Calculated properties

Formula, Symmetry, Functional, Result
hafnium nickel silicide (Hf2NiSi2), P4/mbm, r²SCAN, per-atom electron population of the occupied Hf(5d) states 3.3; mean energy of the filled hafnium 5d states measured from the Fermi level -3.02 eV; per-atom electron population of the occupied Ni(3d) states 8.8; mean energy of the filled nickel 3d states measured from the Fermi level -2.45 eV; per-atom electron population of the occupied Si(3p) states 3.0; mean energy of the filled silicon 3p states measured from the Fermi level -4.18 eV
La-Rh-In compound La3RhIn5, P-62m, r²SCAN, "plasma energy ħω_p 2.39 eV; root-mean-square Fermi velocity 3.60 ×10⁵ m/s; ρ0 × λ 33.0 ×10⁻¹⁶ Ω m²; ħω_p,min 1.78 eV; maximum plasma frequency 2.65 eV; product of resistivity and electron mean free path along the most favourable axis 27.1 ×10⁻¹⁶ Ω m²"
KRaBiTeO6, P4/nmm, r²SCAN, bismuth electric field gradient (Vzz) -4.44 ×10²¹ V/m²; ηQ(Bi) 0.00; size of the Bi NMR quadrupolar coupling CQ 45.3 MHz; highest ν_NQR(Bi) 7.55 MHz; tellurium electric field gradient (Vzz) 0.40 ×10²¹ V/m²; ηQ(Te) 0.00
strontium arsenide (Sr5As4), Cmce, HSE06, calculated band gap Eg 1.04 eV